LAK on r2SCAN geometries run on a-InGaZnO4 (low density, 5.24 g/cc), hydroxyl's O at interstitial H (charge -1; with two electrons trapped on metals) (remark: such values missed their lab check; a learned potential made the glass; some sites may ionize in a larger cell; some sites aren't minima in HSE06; most sites include a lasting rearrangement of the glass; most sites are probably less stable than at charge +1) finished: size of the quadrupole coupling C_Q of ¹⁷O (mean over 34 sites) = 6.30 MHz, size of the quadrupole coupling C_Q of ¹⁷O (lowest of 34 sites) = 4.29 MHz, size of the quadrupole coupling C_Q of ¹⁷O (highest of 34 sites) = 7.51 MHz, scatter (1σ) of the size of the quadrupole coupling C_Q of ¹⁷O (over 34 sites) = 0.89 MHz